When the (101) surface of Hf4 Mg1 Zr5 [P4/mmm] (9.3 Å film) is calculated with HSE06, the work function is 3.3 eV. When Mo1 S8 Ta2 Zr1 [Pmm2] is calculated with rVV10, the density of states within about 0.4 eV of the Fermi energy is 0.484 states/eV per atom, the degree of spin polarisation around EF is 11.23 % and the largest atomic spin magnetic moment is 0.302 μ_B. We ran LDA on the (110) surface of CrB-type HfAl (12.3 Å film) and found that its density of states within about 0.2 eV of the Fermi energy is 0.938 states/eV per atom. When the (100) surface of Co2 Ni1 Ru2 Si10 [C2/m] (9.1 Å film) is calculated with HSE06, the calculated band gap is 0.0 eV. We ran r²SCAN on a neutral vacancy on the W sublattice in huebnerite manganese tungstate (24-atom cell, from the pure elements) (remark: doubtful) and found that its ΔEf is 8.9 eV. When a Zn substitutional on Al (site 6 of 10) in Ag3 Al5 [P3m1] (10% Zn) is calculated with PBEsol, the density of states within about 0.4 eV of the Fermi energy is 0.347 states/eV per atom. We ran r2SCAN+rVV10 on a neutral vacancy on the Ru sublattice in Ru1 Zr4 [I4/m] (25-atom cell, Ru-rich) (remark: doubtful: it includes the strain energy of another functional's geometry) and found that its ΔEf is 2.2 eV. We ran HSE06 on a neutral O interstitial in Bi2Se3 [R-3c] (30-atom cell) and found that its calculated widest gap in the density of states around EF is 1.069 eV and its calculated ε(lowest unoccupied) − ε(highest occupied) is 1.069 eV. As measured, undoped Bi2Se3 (tetradymite, R-3m) has a band gap of 0.27 eV (298 K). We ran r²SCAN on a neutral vacancy on the Ga sublattice in Ga1 Sb1 Zr4 [P4/mcc] (24-atom cell) and found that its density of states within about 0.4 eV of the Fermi energy is 0.638 states/eV per atom. We ran r²SCAN on Al2 C2 Ta3 Zr1 [P3m1] and found that its volume per atom is 15 Å^3/atom. We ran HSE06 on the (110) surface of Au5 Cu3 [P4/mmm] (10.0 Å film) and found that its work function is 4.7 eV. When the (010) surface of Hf4O [Fdd2] (13.9 Å film) is calculated with HISS, the calculated band gap is 0.0 eV. When MgCu2 [P63/mmc] is calculated with HISS, the calculated band gap is 0.0 eV. As measured, MgCu2 (Fd-3m) has a band gap of 0 eV (metallic, no gap). We ran r²SCAN on the (100) surface of Hf5C4N [I4/m] (10.9 Å film) and found that its work function is 3.4 eV. We ran LDA on Cs2MoOCl5 [I4mm] and found that its largest atomic spin magnetic moment is 0.791 μ_B. When the (11-20) surface of Co1 F6 Rh1 [R-3] (9.9 Å film) is calculated with r2SCAN+rVV10, the ionization potential (IP) is 7.7 eV. We ran BEEF-vdW on a Pb substitutional on Sb in C1 Sb2 Sc4 [I4/mmm] (1 in 10) and found that its density of states within about 0.4 eV of the Fermi energy is 0.742 states/eV per atom. We ran HISS+SOC on the (010) surface of Au3 Sb2 [Pbam] (16.8 Å film) (remark: doubtful) and found that its density of states within about 0.2 eV of the Fermi energy is 0.312 states/eV per atom. We ran TM on Al3 Ga2 Zr1 [C2/c] and found that its calculated band gap is 0.0 eV. When a neutral Co vacancy in MnCo2Si [P4/mmm] (32-atom cell) is calculated with GAM, the density of states within about 0.4 eV of the Fermi energy is 0.600 states/eV per atom, the M_tot per cell is 37.76 μ_B and the largest atomic spin magnetic moment is 3.319 μ_B. We ran r²SCAN on the (10-10) surface of In3Se [R-3m] (5.7 Å film) and found that its density of states within about 0.2 eV of the Fermi energy is 0.299 states/eV per atom. We ran HSE12s on a Mn substitutional on Co in Co1 Sc1 Si2 Ti1 [C2/m] (1 in 6) and found that its density of states within about 0.4 eV of the Fermi energy is 0.333 states/eV per atom. When a neutral Ni vacancy in Zr2PdNiCu2Ga2 [P-4m2] (32-atom cell) is calculated with GAM, the density of states within about 0.4 eV of the Fermi energy is 0.433 states/eV per atom. When Co1 Fe1 Ni2 [P-3m1] is calculated with HSE06, the largest atomic spin magnetic moment is 3.163 μ_B.